Ga2CaSiN4 [I-42m] | HSE06 | electron effective mass: 0.25 m_e
Au9MnTaHf [I4/mmm] | r²SCAN (remark: doubtful) | magnetic moment: 0.5 μB/atom
LaIrAl, (010) film, about 8 Å thick (on the ordered crystal's own axes) | PBEsol | lattice constant a: 7.098 Å | lattice constant b: 8.120 Å | mean distance to the nearest neighbour: 2.627 Å | height between the outermost atoms: 6.583 Å
Li3HTeO4 [P21/m] | mBEEF | calculated widest gap near the Fermi level: 4.228 eV | calculated gap between filled and empty levels: 4.228 eV
Nb4WMo5 [P4/mmm], (110) surface, 9.0 Å film | PBEsol (remark: doubtful) | density of states within about 0.2 eV of the Fermi level: 0.785 states/eV per atom
AgAuSr [P-6m2], (11-20) surface, 11.8 Å film | HSE06 | calculated band gap: 0.0 eV
MoSi2-type Au2Al [I4/mmm], Fe substituting for Al, 1 in 9 | PET-OMat-S (machine-learned potential) | substitution energy: 1.1 eV
RuZr2Ge2 [P4/mbm], neutral missing Ge atom (v(Ge)), 30-atom cell | r²SCAN | density of states within about 0.4 eV of the Fermi level: 0.503 states/eV per atom
Co4Rh [I4/mmm] | PBEsol | transverse speed of sound in a polycrystal: 3.356 km/s | elastic Debye temperature: 498.9 K
Ba2Sr2PbGeS8 [Pm] | PBEsol | median energy of the optical transitions: 5.507 eV
hafnium digermanide (HfGe2) [C2/c], substitutional Zr on the Hf site (Zr(Hf)), 1 in 10 | r²SCAN | lattice constant a: 3.789 Å | lattice constant b: 15.06 Å | lattice constant c: 3.750 Å | mean distance from the doped site to its 10 nearest neighbours: 2.886 Å | change in volume per atom: 0.240 %
SmNa3Br6 [R-3] | r²SCAN | largest spin moment on one atom: 4.965 μB
Al4CuRu [P4/nbm], (101) surface, 11.7 Å film | v2-sregTM | density of states within about 0.2 eV of the Fermi level: 0.433 states/eV per atom
L12 Ru3Nb, (311) surface, 4.6 Å film | r²SCAN | work function: 4.4 eV
RuLa2Ca2 [P4/mmm], neutral missing Ca atom (v(Ca)) (12-fold site), 30-atom cell, from the pure elements | r²SCAN | formation energy: 0.9 eV
Y3Te2Se [I4/mmm] | HISS | density of states within about 0.2 eV of the Fermi level: 0.416 states/eV per atom